Crystal & Symmetry & System & Method & Remark & Result \\
\hline
LaAgPb & P63mc & (11-20) surface, 7.3 Å film & r²SCAN & - & mean distance to the nearest neighbour 3.015 Å; distance between the film's outermost nuclei 5.401 Å; shortest distance between two atoms 2.906 Å \\
Cs$_2$OsO$_2$F$_4$ (010) surface & #12 & 12.6 Å film & HSE06 & - & mean distance to the nearest neighbour 2.115 Å; distance between the film's outermost nuclei 12.14 Å; shortest distance between two atoms 1.722 Å \\
Nb$_2$W$_5$ (0001) surface & #166 & 12.9 Å film & r²SCAN & - & mean distance to the nearest neighbour 2.658 Å; distance between the film's outermost nuclei 11.51 Å; shortest distance between two atoms 2.513 Å \\
W5Mo4 & I4/mmm & (110) surface, 13.3 Å film & r²SCAN & - & mean distance to the nearest neighbour 2.687 Å; distance between the film's outermost nuclei 11.01 Å; shortest distance between two atoms 2.660 Å \\
TiV2C2 & - & (11-20) film, about 7 Å thick (on the ordered crystal's own axes), with Cr for the outermost Ti & PBEsol & - & mean distance to the nearest neighbour 1.956 Å; height between the outermost atoms 5.904 Å; distance from a replaced site to the nearest atom of the rest of the film 1.924 Å \\
YScAsTe (11$\bar{2}$0) surface & #160 & 6.0 Å film & r²SCAN & - & mean distance to the nearest neighbour 2.717 Å; distance between the film's outermost nuclei 4.483 Å; shortest distance between two atoms 2.573 Å \\
CeZn2Al2 & I4/mmm & (100) surface, 6.2 Å film & PBEsol & doubtful & mean distance to the nearest neighbour 2.632 Å; distance between the film's outermost nuclei 4.290 Å; shortest distance between two atoms 2.387 Å \\
Au$_2$Zn$_2$In (100) surface & #127 & 7.8 Å film & r²SCAN & - & mean distance to the nearest neighbour 2.687 Å; distance between the film's outermost nuclei 6.237 Å; shortest distance between two atoms 2.590 Å \\
La2NiAu2 & C2/m & (010) surface, 6.0 Å film & r²SCAN & - & mean distance to the nearest neighbour 2.670 Å; distance between the film's outermost nuclei 4.063 Å; shortest distance between two atoms 2.513 Å \\
U$_2$Co$_3$Si (10$\bar{1}$0) surface & #194 & 8.7 Å film & PBEsol & - & mean distance to the nearest neighbour 2.451 Å; distance between the film's outermost nuclei 7.258 Å; shortest distance between two atoms 2.300 Å \\
Ti$_4$Ru$_5$Si (101) surface & #123 & 11.9 Å film & r²SCAN & - & mean distance to the nearest neighbour 2.514 Å; distance between the film's outermost nuclei 11.26 Å; shortest distance between two atoms 2.376 Å \\
W$_5$Mo (100) surface & #12 & 4.7 Å film & r²SCAN & - & mean distance to the nearest neighbour 2.621 Å; distance between the film's outermost nuclei 2.897 Å; shortest distance between two atoms 2.595 Å \\
LaIrGe$_2$ (001) surface & #63 & 4.4 Å film & r²SCAN & - & mean distance to the nearest neighbour 2.630 Å; distance between the film's outermost nuclei 2.980 Å; shortest distance between two atoms 2.461 Å \\
CuIn2AsS2 & I-4m2 & (100) surface, 8.1 Å film & r²SCAN & - & mean distance to the nearest neighbour 2.410 Å; distance between the film's outermost nuclei 7.079 Å; shortest distance between two atoms 2.245 Å \\
Ti$_4$CuSi$_4$ (010) surface & #12 & 7.2 Å film & r²SCAN & - & mean distance to the nearest neighbour 2.415 Å; distance between the film's outermost nuclei 5.660 Å; shortest distance between two atoms 2.270 Å \\
K2MgGeS4 & C2 & (100) surface, 7.1 Å film & HSE06 & - & mean distance to the nearest neighbour 2.475 Å; distance between the film's outermost nuclei 5.588 Å; shortest distance between two atoms 2.202 Å \\